Computed values

Calculations on a 3-layer stack of InSe in AbbA CaaC AbbA stacking (sites lettered from the bottom, anions in capitals, in an applied vertical field D/ε0, positive upward, atoms held fixed, steps are vacuum above minus below, without the applied field's own drop) with r²SCAN+rVV10 (remark: not checked against measurements) yield a ΔV at D/ε0 = 2 V/nm of 4323.6 mV.
Calculations on a parallel vdW bilayer with the lower WSe2 layer on AbA sites and the upper MoSe2 layer on CaC sites (sites lettered from the bottom, anions in capitals, strained to a common lattice, in an applied vertical field D/ε0, positive upward, atoms held fixed, steps are vacuum above minus below, without the applied field's own drop) with rev-vdW-DF2 (remark: not checked against measurements) yield a ΔV at D/ε0 = 2 V/nm of 2284.4 mV.
With DFT-LDA, we obtain for 4-layer WSe2 with AbA BcB CaC AbA stacking (sites lettered from the bottom, anions in capitals, in an applied vertical field D/ε0, positive upward, atoms held fixed, steps are vacuum above minus below, without the applied field's own drop) (remark: not checked against measurements) a ΔV at D/ε0 = 2 V/nm of 4302.2 mV.